Computed values

CCHCHCHCHC(ads) → CCHCHCCHC(ads) + H(ads) on RuAl(110) with mixed Al/Ru termination was studied in optB88-vdW//rev-vdW-DF2 (remark: not checked against measurements), where its reaction energy (each species adsorbed separately) equals 0.08 eV. the reaction NH3* + O* → NH2* + OH* on the Pt(111) surface was studied in rev-vdW-DF2 (remark: not checked against measurements), where its reaction energy (each species adsorbed separately) equals 0.59 eV. Within r2SCAN+rVV10//rev-vdW-DF2, the reaction CF3CHO* → CF3CO* + H* on Rh(100) (remark: not checked against measurements) is found to have a reaction energy (each species adsorbed separately) of -0.72 eV. The reaction MoO2Cl2 → MoO2Cl* + Cl* (dissociative adsorption) on bare cubic TaN(100), distorted (cell cross-section 1.54 nm² parallel to the surface) was studied in RPBE//r2SCAN+rVV10 (remark: not checked against measurements; its electronic state is in doubt; the ideal slab's distortion is peculiar to this cell), where its reaction energy (from the separated reactants to the product, at the best site found) equals -3.48 eV. Within r2SCAN+rVV10, the reaction O-H* + (O)2Zr(NEtMe)2* → (O)3Zr(NEtMe)* + HNEtMe (later ligand exchange; following O-H* + Zr(NEtMe)4 → O-Zr(NEtMe)3* + HNEtMe and then O-H* + O-Zr(NEtMe)3* → (O)2Zr(NEtMe)2* + HNEtMe; the grafted Zr is bonded to four O of the surface) on (-111) surface of monoclinic ZrO2, hydroxylated with 4.5 bridging OH per nm² (calculated in a cell of 1.33 square nanometers) (remark: not checked against measurements; the initial surface has a lower form) is found to have a reaction energy (to the separated products, at the best site found) of 0.70 eV. Within optB88-vdW//rev-vdW-DF2, the reaction ScI3* + Si* → ScI2* + SiI* on Sc/Si-terminated ScSi(010) (axes c < a < b) (remark: this method puts whole depositions too far uphill) is found to have a reaction energy (each species adsorbed separately) of 1.48 eV. the elementary step *CHCHCHC → *CCHCHC + *H on tetragonal-phase MoSi2(110) with mixed Mo/Si termination was studied in rev-vdW-DF2 (remark: not checked against measurements), where its reaction energy (each species adsorbed separately) equals 0.03 eV. Within r2SCAN+rVV10, the reaction Si-N + H2S → Si-SH + H-N of one molecule with one Si-N bond in amorphous SiOCN network in which 11% of the atoms are hydrogen (simulation cell Si40O40N18C10H14) (one representative scissile bond of 1.74 Å making angles of 107° and 124° at N, first shells: 2 O and 2 N around the attacked Si, 3 Si around the leaving N) (remark: this method missed its lab check on reaction energies; the glass is a bond-switching model) is found to have a reaction energy (from the free gas and the empty glass, negative if favourable) of 1.79 eV.